We ran HSE06 hybrid DFT on Lu replacing Hf in m-HfO2 (net spin 2 μB at charge +1 and 1 μB at charge 0) (remark: the same atoms are lower as another defect; such values missed their lab check) and found that its ħω_eff, charge state q = +1, along the +1/0 configuration coordinate is 25 meV, its relaxation energy in charge state 0, from the equilibrium geometry of charge state +1 is 1.02 eV, its Huang–Rhys factor in charge state 0, starting from the geometry of charge state +1 is 29, its ħω_eff, charge state q = 0, along the +1/0 configuration coordinate is 28 meV and its emission linewidth at 0 K for electron capture by the +1 charge state is 0.45 eV. We ran DD-r²SCAN on Zn replacing Si in beta-Si3N4 (net spin 1 μB at charge +1 and 2 μB at charge 0) (remark: the spin is unsure; a lower electronic state was found; one vibration describes it poorly; such values missed their lab check) and found that its ħω_eff, charge state q = +1, along the +1/0 configuration coordinate is 81 meV, its Huang–Rhys factor in charge state 0, starting from the geometry of charge state +1 is 100, its ħω_eff, charge state q = 0, along the +1/0 configuration coordinate is 40 meV and its emission linewidth at 0 K for electron capture by the +1 charge state is 0.99 eV.